[r2SCAN] HfZrNbN3 (11-20) in P3m1, #156, 4.8 Å thick film: average nearest-neighbor distance ⟨d_NN⟩ = 2.145 angstrom, film thickness measured between the outermost atomic centers = 3.148 angstrom, shortest interatomic distance = 2.098 angstrom
[rev-vdW-DF2] CrFeBr6 in R3, #146, free-standing 2D crystal, layer number N = 1 (remark: not the ground state): average nearest-neighbor distance ⟨d_NN⟩ = 2.508 angstrom, vertical height h between the lowest and highest atoms = 2.910 angstrom, unit-cell edge length a = 6.370 angstrom
[PBEsol] pyrite-type RuTe2 (001), 12.8 Å thick film: average nearest-neighbor distance ⟨d_NN⟩ = 2.591 angstrom, film thickness measured between the outermost atomic centers = 11.17 angstrom, shortest interatomic distance = 2.524 angstrom
[PBE+D3(BJ)] LaOBiS2 in P4/nmm, #129, free-standing 2D crystal, 2 ML: average nearest-neighbor distance ⟨d_NN⟩ = 2.517 angstrom, vertical height h between the lowest and highest atoms = 24.86 angstrom, average interlayer spacing = 13.93 angstrom
[PBE+D3(BJ)] Nb2O5 in P21/m, #11, free-standing 2D crystal, layer number N = 1: average nearest-neighbor distance ⟨d_NN⟩ = 1.826 angstrom, vertical height h between the lowest and highest atoms = 7.601 angstrom, unit-cell edge length a = 3.797 angstrom, unit cell dimension b = 6.661 angstrom
[PBE+D3(BJ)] ZrSnS4 in C2/m, #12, free-standing 2D crystal, 3 ML: average nearest-neighbor distance ⟨d_NN⟩ = 2.555 angstrom, vertical height h between the lowest and highest atoms = 14.57 angstrom, average interlayer spacing = 5.808 angstrom
[r²SCAN+D3(BJ)] ordered SnS0.5SeTe0.5 in Pm, #6, free-standing 2D crystal, 2 ML: average nearest-neighbor distance ⟨d_NN⟩ = 2.683 angstrom, vertical height h between the lowest and highest atoms = 9.794 angstrom, average interlayer spacing = 6.393 angstrom
[PBEsol] In2NAs (11-20) in P3m1, #156, 3.9 Å thick film: average nearest-neighbor distance ⟨d_NN⟩ = 2.184 angstrom, film thickness measured between the outermost atomic centers = 3.199 angstrom, shortest interatomic distance = 2.049 angstrom